Computed values

Compound	Symmetry	System	Functional	Remark	Result
ordered Hf0.75Ti0.25Se1.25Te0.75	P3m1, no. 156	-	HSE06+D3(BJ)	-	DOS within ~0.4 eV of E_F 0.187 states/eV per atom
Ir2CuZn5	I4/mmm, no. 139	-	WC	doubtful	DOS within ~0.4 eV of E_F 0.349 states/eV per atom
TaWS2Se2	R3m	-	HSE06+D3(BJ)	-	DOS within ~0.4 eV of E_F 0.287 states/eV per atom
ScSbTe	Pnma, no. 62	-	PBEsol	-	DOS within ~0.4 eV of E_F 0.125 states/eV per atom; G_H 42.65 GPa; polycrystalline Young's modulus (Hill) 106.4 GPa; Poisson's ratio (Hill) 0.247; polycrystalline longitudinal sound velocity 4.371 km s⁻¹; polycrystalline transverse sound velocity 2.533 km s⁻¹
TiNiSnS3	-	isolated sheet	r2SCAN+rVV10	-	DOS within ~0.4 eV of E_F 0.311 states/eV per atom
Eu3Cu2Zn2P4	P-3m1	-	PBEsol	-	DOS within ~0.4 eV of E_F 1.746 states/eV per atom; electron spin polarization in an energy window around E_F 94.55 %; maximum site-projected spin moment 6.768 μ_B
Pt4S4Se3Te	P3m1	neutral H interstitial, 36-atom cell	HSEsol	-	DOS within ~0.4 eV of E_F 0.181 states/eV per atom
Ca3N	P6_3/mcm, no. 193	O dopant on a N site, substituted fraction x = 1/6	HSE06	-	DOS within ~0.4 eV of E_F 0.418 states/eV per atom